Calculated properties

formula, system, theory, remark, molecular adsorption energy (negative if bound) [eV]
Cu(111) (clean surface), "tetrakis(dimethylamido)hafnium adsorbed on a full inhibitor layer of CF3COOH (bound by CF3COOH → C2O2F3* + ½ H2; 6.1 per nm²), less one molecule per cell,, supercell area of 1.48 nm²", r2SCAN+rVV10, not checked against measurements, -1.19
amorphous InGaZnO4 with 6.9 OH per nm², "HfCl4 adsorbed, 1.16 nm² cell", optB88-vdW//r2SCAN+rVV10, not checked against measurements; includes a rearrangement of the surface; one patch of a glass that a learned potential made; the adsorbed molecule has a nearly broken bond; the slab has a lower form, -3.08
amorphous Al2O3 film surface with an areal OH density of 7.2/nm², "Mo(CO)6 adsorbed on a full inhibitor layer of hexanethiol (bound by HexSH + OH* → C6H13S* + H2O; 4.5 per nm²), supercell area of 1.11 nm²", r2SCAN+rVV10, not checked against measurements; one patch of a glass that a learned potential made; the slab has a lower form, -0.45
amorphous SiO2 film surface with an areal OH density of 4.1/nm², "chlorotrimethylsilane adsorbed, supercell area of 1.45 nm²", HSE06-D3(BJ)//r2SCAN+rVV10, not checked against measurements; one patch of a glass that a learned potential made; the slab has a lower form, -0.99
Ru(0001) (clean surface), "HfCl4 adsorbed on a full inhibitor layer of trichloro(propyl)silane (bound by Si(nPr)Cl3 → SiC3H7Cl* + 2 Cl*; 1.3 per nm²), less one molecule per cell,, supercell area of 1.57 nm²", optB88-vdW//r2SCAN+rVV10, not checked against measurements, -2.51
amorphous Ta2O5 with 4.7 OH per nm², "MoO2Cl2 adsorbed on a full inhibitor layer of ethanol (bound by EtOH + OH* → C2H5O* + H2O; 4.7 per nm²), less one molecule per cell,, 1.27 nm² cell", HSE06-D3(BJ)//r2SCAN+rVV10, not checked against measurements; one patch of a glass that a learned potential made; the slab has a lower form, -1.00
bare Mo(110), "tetrakis(ethylmethylamido)hafnium adsorbed, 1.12 nm² cell", r2SCAN+rVV10, crowded by its periodic images, -3.63
"amorphous Si3N4 film surface with NH2 and NH site densities of 4.3 and 4.3 nm⁻², respectively", "MoCl5 adsorbed on a full inhibitor layer of benzenethiol (bound by PhSH + NH2* → C6H5S* + NH3; 3.4 per nm²), less one molecule per cell,, supercell area of 1.16 nm²", optB88-vdW//r2SCAN+rVV10, not checked against measurements; one patch of a glass that a learned potential made; the slab has a lower form, -1.40
W(110) (clean surface), "methoxo(methyl)bis(methylcyclopentadienyl)hafnium adsorbed on a full inhibitor layer of acetylacetone (enol) (bound by Hacac → C5H7O2* + ½ H2; 2.7 per nm²), less one molecule per cell,, supercell area of 1.48 nm²", r2SCAN+rVV10, not checked against measurements, -1.73
"amorphous WO3 slab with a surface OH density of 4.1 per nm², modeling the native oxide on tungsten", "tetraisopropoxohafnium adsorbed, supercell area of 1.46 nm²", rev-vdW-DF2//r2SCAN+rVV10, not checked against measurements; one patch of a glass that a learned potential made, -1.96
OH-terminated a-MoO3 (4.1 OH/nm²) as a model for molybdenum native oxide, "tetraisopropoxohafnium adsorbed, supercell area of 1.46 nm²", rev-vdW-DF2//r2SCAN+rVV10, not checked against measurements; includes a rearrangement of the surface; one patch of a glass that a learned potential made, -1.70
amorphous HfO2 film surface with an areal OH density of 6.7/nm², "tetrakis(dimethylamido)hafnium adsorbed on a full inhibitor layer of ethanethiol (bound by EtSH + OH* → C2H5S* + H2O; 3.3 per nm²), supercell area of 1.19 nm²", ωB97M-V//r2SCAN+rVV10, not checked against measurements; one patch of a glass that a learned potential made, -1.00
bare (100) face of TiC, "H2 adsorbed, supercell area of 1.21 nm²", rev-vdW-DF2//r2SCAN+rVV10, not checked against measurements, -0.13
bare (100) face of TiN, "MoO2Cl2 adsorbed on a full inhibitor layer of butylamine (bound by BuNH2 → C4H10N* + ½ H2; 5.6 per nm²), supercell area of 1.78 nm²", rev-vdW-DF2//r2SCAN+rVV10, not checked against measurements; it binds more strongly between the inhibitors, -0.55
bare TiSi2 (C54) (001), "tetraisopropoxohafnium adsorbed, supercell area of 1.57 nm²", rev-vdW-DF2//r2SCAN+rVV10, not checked against measurements; includes a rearrangement of the surface; the slab has a lower form, -3.83
"Ge(100)-(2×1), with one H on each dimer atom", "SiH2Cl2 adsorbed, 1.28 nm² cell", optB88-vdW//r2SCAN+rVV10, not checked against measurements, -0.37
m-ZrO2(-111) hydroxylated with 4.5 bridging OH nm⁻², "tetrakis(dimethylamido)hafnium adsorbed on a full inhibitor layer of bis(dimethylamino)dimethylsilane (bound by SiMe2(NMe2)2 + H* → SiC4H12N* + C2H7N; 2.3 per nm²), supercell area of 1.33 nm²", r2SCAN+rVV10, not checked against measurements; the reference layer relaxed to a lower form, -0.57
bare Co(0001), "bis(dimethylamino)dimethylsilane adsorbed, 0.84 nm² cell", rev-vdW-DF2//r2SCAN+rVV10, this method missed its lab check on desorption; crowded by its periodic images, -1.10